DFT results

## NbVC (space group #156), neutral Nb on the vanadium site (site 2 of 3), 36-atom supercell, referenced to the pure elements
r2SCAN results
formation energy: -0.06 eV

## Ta$_{3}$MoC$_{2}$ (space group #156), neutral vacant C site (next to 3 Mo and 3 Ta), 24-atom supercell, referenced to the pure elements
PET-OMat-S (machine-learned potential) results
formation energy: 2.07 eV

## Zr4Zn3Al (space group P4/mmm), neutral Al-on-Zn antisite (site 1 of 2), 32-atom cell, from the pure elements
PET-OMAD-S (machine-learned potential) results
formation energy: -0.30 eV

## Au3Bi5Sb (space group P31m), neutral Bi vacancy (12-fold site), 27-atom cell, from the pure elements
SevenNet-l3i5 (machine-learned potential) results
formation energy: 0.31 eV

## La8PtPd5 (space group I-4), neutral La vacancy (next to 2 Pd and 1 Pt), 28-atom cell, from the pure elements
PBEsol results
formation energy: 1.85 eV

## vacancy-ordered double perovskite Rb2ZrCl6 (space group Fm-3m), neutral H interstitial, 36-atom cell, from the pure elements
MACE-MPA-0 (machine-learned potential) results
formation energy: 1.19 eV

## Nb$_{4}$VC$_{2}$N$_{3}$ (space group #38), neutral vacant Nb site (site 2 of 4), 50-atom supercell, referenced to the pure elements
r²SCAN+SOC results
remark: doubtful: it includes the strain energy of another functional's geometry
formation energy: 3.05 eV

## MgCdZn$_{2}$O$_{4}$ (space group #10), neutral Cd on the Mg site, 32-atom supercell, referenced to the pure elements
LDA results
remark: doubtful: it includes the strain energy of another functional's geometry
formation energy: 3.21 eV

## AuAgTe$_{4}$ (space group #13), neutral vacant Te site (4-fold site), 24-atom supercell, referenced to the pure elements
optB88-vdW results
remark: doubtful: it includes the strain energy of another functional's geometry
formation energy: 0.83 eV

## HfAuAl (space group #157), neutral He interstitial, 27-atom supercell, referenced to the pure elements
vdW-DF-cx results
remark: doubtful: it includes the strain energy of another functional's geometry
formation energy: 2.67 eV

## CaIrPtSi$_{2}$ (space group #129), neutral vacant Ca site, 30-atom supercell, referenced to the pure elements
PBEsol results
formation energy: 3.71 eV

## Nb$_{5}$TiC$_{6}$ (space group #12), neutral vacant Nb site (site 3 of 3), 36-atom supercell, referenced to the pure elements
PET-MAD-S 1.6 (machine-learned potential) results
formation energy: 4.89 eV

## Ti$_{2}$TaRh$_{3}$ (space group #123), neutral Ti on the Rh site (next to 4 Rh and 8 Ti), 24-atom supercell, referenced to the pure elements
r2SCAN results
formation energy: 1.46 eV

## HfTi$_{2}$N$_{3}$ (space group #129), neutral Ti on the Hf site, 48-atom supercell, referenced to the pure elements
PBEsol results
formation energy: -0.22 eV

## Cu$_{3}$PSe$_{4}$ (space group #215), neutral vacant Se site, 32-atom supercell, referenced to the pure elements
LDA results
remark: doubtful: it includes the strain energy of another functional's geometry
formation energy: 1.47 eV

## Ca$_{4}$Au$_{3}$Sb (space group #139), neutral vacant Ca site, 32-atom supercell, referenced to the pure elements
HSE06 results
remark: doubtful: it includes the strain energy of another functional's geometry
formation energy: 1.88 eV

## Ti2In2N (space group R-3m), neutral N interstitial, 35-atom cell, from the pure elements
PBEsol results
formation energy: 0.18 eV

## BaPt$_{2}$Ga$_{2}$ (space group #129), neutral vacant Ga site (5-fold site), 30-atom supercell, referenced to the pure elements
HSE06 results
remark: doubtful: it includes the strain energy of another functional's geometry
formation energy: 1.64 eV

## HfRhP (space group #157), neutral vacant P site (next to 3 Hf and 6 Rh), 27-atom supercell, referenced to the pure elements
r2SCAN results
formation energy: 1.69 eV

## Y$_{3}$VPd$_{12}$ (space group #123), neutral vacant Y site (site 2 of 2), 32-atom supercell, referenced to the pure elements
r2SCAN results
formation energy: 5.26 eV

## TaW$_{3}$S$_{5}$Se$_{3}$ (space group #6), neutral vacant S site (site 2 of 5), 24-atom supercell, referenced to the pure elements
HSE06+D3(BJ) results
remark: doubtful: it includes the strain energy of another functional's geometry
formation energy: 4.38 eV

## In$_{4}$Ga$_{4}$Se$_{5}$Te$_{3}$ (space group #6), neutral Te on the Se site (site 2 of 5), 32-atom supercell, referenced to the pure elements
LDA results
remark: doubtful: it includes the strain energy of another functional's geometry
formation energy: 0.40 eV

## UNi$_{2}$Al$_{3}$ (space group #65), neutral vacant Al site (site 2 of 2), 36-atom supercell, referenced to the pure elements
SevenNet-0 (machine-learned potential) results
formation energy: 1.69 eV

## B2 RhGa, neutral Rh on the Ga site, supercell of 32 atoms, under rhodium-rich conditions
PBEsol results
formation energy: 0.27 eV